Calculations on grain-boundary B in bcc Mo, S3 (111)[1-10] symmetric tilt boundary (solute in its most stable interstitial site, area per solute 0.69 nm²) with r2SCAN (remark: this method missed its lab check) yield an E_seg vs. interstitial solute in bulk Mo (E_seg < 0: segregation favored) of -2.84 eV.